Simulation summary

r2SCAN+U gives FeNaO₈Se₂ (C2/m, monoclinic) (T = 300 K) a median heat-carrier speed in the least thermally conductive direction of 1.2 km/s and a median lifetime of phonons carrying heat along the worst-conducting direction of 2.0 ps.
r2SCAN+rVV10 predicts that In₂SSe₂ (C2/m, monoclinic) (T = 300 K) has a median group speed of heat-carrying modes in the direction of best heat conduction of 1.5 km/s and a median lifetime of heat-carrying phonons along the direction of highest thermal conductivity of 13 ps.
DFT-r2SCAN predicts that LaOSe (Cmce, orthorhombic) (T = 300 K) has a median group speed of heat-carrying modes in the direction of best heat conduction of 2.2 km/s and a median lifetime of heat-carrying phonons along the direction of highest thermal conductivity of 2.8 ps.
DFT-r2SCAN predicts that Na₂O₂Pt (Immm, orthorhombic) (T = 600 K) has a median heat-carrier speed in the least thermally conductive direction of 1.7 km/s and a median lifetime of phonons carrying heat along the worst-conducting direction of 9.2 ps.
DFT-r2SCAN predicts that HgO₄W (C2/c, monoclinic) (T = 300 K) has a median heat-carrier speed in the least thermally conductive direction of 1.1 km/s and a median lifetime of phonons carrying heat along the worst-conducting direction of 11 ps.
r2SCAN+rVV10 predicts that Se₃SnSr (Pnma, orthorhombic) (T = 300 K) has a median group speed of heat-carrying modes in the direction of best heat conduction of 1.4 km/s and a median lifetime of heat-carrying phonons along the direction of highest thermal conductivity of 5.0 ps.
r2SCAN+rVV10 gives InGeTe3 (P-31m) (at 300 K) a median group speed of heat-carrying modes in the direction of best heat conduction of 1.5 km/s and a median lifetime of heat-carrying phonons along the direction of highest thermal conductivity of 15 ps.
DFT-r2SCAN gives La2Zn2SbAsO2 (P4mm) (at 600 K) a median group speed of heat-carrying modes in the direction of best heat conduction of 1.9 km/s and a median lifetime of heat-carrying phonons along the direction of highest thermal conductivity of 4.0 ps.
r2SCAN+rVV10 predicts that ZrSeS (P3m1) (at 600 K) has a median heat-carrier speed in the least thermally conductive direction of 1.7 km/s and a median lifetime of phonons carrying heat along the worst-conducting direction of 36 ps.
DFT-r2SCAN gives PSiZn (C2/m, monoclinic) (T = 300 K) a median heat-carrier speed in the least thermally conductive direction of 1.5 km/s and a median lifetime of phonons carrying heat along the worst-conducting direction of 15 ps.
DFT-r2SCAN predicts that PbSb2O6-type O₆Sb₂Sr (T = 300 K) has a median heat-carrier speed in the least thermally conductive direction of 1.7 km/s and a median lifetime of phonons carrying heat along the worst-conducting direction of 15 ps.
DFT-r2SCAN predicts that Al₂H₃O₉P₃ (P6₃/m, hexagonal) (T = 300 K) has a median heat-carrier speed in the least thermally conductive direction of 2.1 km/s and a median lifetime of phonons carrying heat along the worst-conducting direction of 19 ps.
r2SCAN+rVV10 predicts that FTeY (P4/nmm, tetragonal) (T = 300 K) has a median heat-carrier speed in the least thermally conductive direction of 1.4 km/s and a median lifetime of phonons carrying heat along the worst-conducting direction of 2.0 ps.
DFT-r2SCAN gives Cl₃O₆Pr₃W (P6₃/m, hexagonal) (T = 300 K) a median group speed of heat-carrying modes in the direction of best heat conduction of 2.1 km/s and a median lifetime of heat-carrying phonons along the direction of highest thermal conductivity of 6.2 ps.
DFT-r2SCAN gives GeOSSr (Pbcm, orthorhombic) (T = 300 K) a median heat-carrier speed in the least thermally conductive direction of 1.6 km/s and a median lifetime of phonons carrying heat along the worst-conducting direction of 23 ps.
r2SCAN+U predicts that layered LiCoO2 (R-3m) (at 300 K) has a median group speed of heat-carrying modes in the direction of best heat conduction of 4.4 km/s and a median lifetime of heat-carrying phonons along the direction of highest thermal conductivity of 5.3 ps.
DFT-r2SCAN predicts that F₂OSeSm₂ (P6₃/m, hexagonal) (T = 600 K) has a median heat-carrier speed in the least thermally conductive direction of 1.5 km/s and a median lifetime of phonons carrying heat along the worst-conducting direction of 12 ps.
r2SCAN+U+rVV10 gives F₄Mn (P2₁/c, monoclinic) (T = 300 K) a median heat-carrier speed in the least thermally conductive direction of 1.3 km/s and a median lifetime of phonons carrying heat along the worst-conducting direction of 6.4 ps.
r2SCAN+rVV10 predicts that CrGeTe₃ (R3̄, rhombohedral) (T = 300 K) has a median group speed of heat-carrying modes in the direction of best heat conduction of 1.7 km/s and a median lifetime of heat-carrying phonons along the direction of highest thermal conductivity of 44 ps.
DFT-r2SCAN predicts that CoS₃Sb (Pnma, orthorhombic) (T = 300 K) has a median group speed of heat-carrying modes in the direction of best heat conduction of 2.3 km/s and a median lifetime of heat-carrying phonons along the direction of highest thermal conductivity of 5.2 ps.
DFT-r2SCAN predicts that NaInO2 (R-3m) (at 600 K) has a median heat-carrier speed in the least thermally conductive direction of 2.4 km/s and a median lifetime of phonons carrying heat along the worst-conducting direction of 7.5 ps.
DFT-r2SCAN predicts that MgO (Ibam, orthorhombic) (T = 300 K) has a median heat-carrier speed in the least thermally conductive direction of 3.7 km/s and a median lifetime of phonons carrying heat along the worst-conducting direction of 27 ps.
DFT-r2SCAN predicts that B₂C₆Ca (Fmm2, orthorhombic) (T = 300 K) has a median heat-carrier speed in the least thermally conductive direction of 4.4 km/s and a median lifetime of phonons carrying heat along the worst-conducting direction of 11 ps.
r2SCAN+rVV10 gives Hf2Se3S (P-3m1) (at 300 K) a median heat-carrier speed in the least thermally conductive direction of 1.2 km/s and a median lifetime of phonons carrying heat along the worst-conducting direction of 88 ps.